First-principles data

tetragonal Cu2AgZn in P4mm
functional: PET-MAD-S 1.6 (machine-learned potential)
remark: without LO-TO splitting
highest zone-center phonon frequency: 210 cm⁻¹

rhombohedral ordered In0.5Al0.5Sb in R3m
functional: DFT (LDA)
volume: 31.0 Å³ per atom

Pb3Sn2S2Se3 in R3m, -0.5% biaxial strain in the (11-20) plane
functional: DFT-PBEsol
lowest optical phonon at the zone centre (negative if imaginary): 35.01 cm⁻¹

rhombohedral lanthanum orthoferrite in R-3c, +2.4% biaxial strain in the (0001) plane, other dimensions held
functional: DFT-HSE06
theoretical band gap: 2.06 eV

NaBaYWO6 in F-43m
functional: DFT (LDA)
volume: 13.8 Å³ per atom

monoclinic YInGe2O7 in C2, -1% biaxial strain in the (001) plane
functional: DFT-HSE06
theoretical band gap: 4.84 eV

ZrTi2CuIn2 in I4/mmm
functional: DFT-r2SCAN
volume: 18.3 Å³ per atom

rhombohedral Cd4Zn3S6Se in R3m, +1% biaxial strain in the (0001) plane
functional: Stillinger-Weber (force field)
remark: without LO-TO splitting
highest zone-center phonon frequency: 443 cm⁻¹